Computed values

With DFT (r2SCAN), we obtain for intermetallic V<sub>2</sub>RhPd in P4/mmm, #123 a 400–700 nm absorption cross section per volume of a sphere in water in the small-particle limit of 9.6 μm²/μm³ and a 700–1350 nm absorption cross section per volume of a sphere in water in the small-particle limit of 3.6 μm²/μm³.
With DFT (r2SCAN), we obtain for CaIn7 in Fm-3m a 400–700 nm absorption cross section per volume of a sphere in water in the small-particle limit of 5.9 μm²/μm³ and a 700–1350 nm absorption cross section per volume of a sphere in water in the small-particle limit of 1.2 μm²/μm³.
Calculations on intermetallic LuAgSn in P6<sub>3</sub>mc, #186 with DFT (r2SCAN) yield a 400–700 nm absorption cross section per volume of a sphere in water in the small-particle limit of 12 μm²/μm³ and a 700–1350 nm absorption cross section per volume of a sphere in water in the small-particle limit of 2.8 μm²/μm³.
Calculations on CaNiGeSi<sub>2</sub> in I4mm, #107 with DFT (r2SCAN) yield a 400–700 nm absorption cross section per volume of a sphere in water in the small-particle limit of 12 μm²/μm³ and a 700–1350 nm absorption cross section per volume of a sphere in water in the small-particle limit of 5.2 μm²/μm³.